formula  space group  case  method  remark  result  experimental value
Li5VO4F  Cm  -  PBE+U  -  highest spin moment of any atom 0.970 μ_B  -
Ta₂S₅  Pbam  -  r2SCAN  -  volume per atom 26.4 Å3/atom  -
MoVSe₄  P-6m2  -  rev-vdW-DF2  -  magnetization M 0.14 μB/atom  -
W₂CrCo₃Ga₂  Pn-3m  -  PBE  -  volume per atom 12.9 Å3/atom  -
Sr₂HfTiO₆  Amm2  +1.5% biaxial strain in the (001) plane  r2SCAN  doubtful  hole effective mass (harmonic mean over directions) 1.360 m₀  -
ordered Sn₂.₅Ge₀.₅C₂  R3m  -  LDA  -  electronic density of states near the Fermi level (within about 0.2 eV) 0.319 states/eV per atom  -
BAl₃N₄  Cm  -  PBEsol  -  hole effective mass (harmonic mean over directions) 0.819 m₀  -
gamma-gallium monoselenide  R3m  +1% biaxial strain in the (0001) plane  optB88-vdW  doubtful: the gap is so narrow that the bands may be inverted  hole effective mass (harmonic mean over directions) 0.109 m₀  GaSe (phase not stated): hole mass = 0.5 m_e (density-of-states, approximate value, p-type, Hall constant)
LiNa₂CuSe₂  P-6m2  -0.5% biaxial strain in the (0001) plane  SevenNet-l3i5 (machine-learned potential)  without LO-TO splitting  highest-frequency Γ mode without LO–TO splitting 432 cm⁻¹  -
LiAg2Cd  Fm-3m  -  r2SCAN  -  volume per atom 17.4 Å3/atom  -
VMoS₂Se₂  P-6m2  +2.4% biaxial strain in the (0001) plane, other dimensions held  PBE+D3(BJ)  -  average nearest-neighbor distance ⟨dNN⟩ 2.457 Å; d_min(Se–first shell) 2.481 Å; maximum first-shell bond length around selenium 2.481 Å  -
ordered Mg₀.₅Zn₀.₅O  P4/mmm  +2% biaxial strain in the (001) plane  PBE  -  static dielectric constant κ 23.0  -